Simulation summary

With DFT (PBEsol), we obtain for a Ni interstitial in cubic boron nitride (uncharged) (remark: rough, as a distortion around the defect is nearly unstable) a k_stretch(Ni–B) for the 4th nearest B of 6.2 eV/Å².